Simulation summary

| Formula | System | Method | Remark | Intrinsic coercive field from the path's steepest slope (forward) [MV/cm] | Intrinsic coercive field from the path's steepest slope (backward) [MV/cm] |
|---|---|---|---|---|---|
| polar orthorhombic Pca2_1 phase of HfO2 with 12.5% of its cations replaced by Y clustered on neighbouring sites and 3.12% of its O sites vacant for charge compensation | stress-free, Hf28Y4O62 cell, uniform polarization reversal with the polar and spacer layers swapping roles | LDA | the same calculation in r2SCAN+rVV10 missed its lab check; real films switch at far lower fields | 9.1 | 3.1 |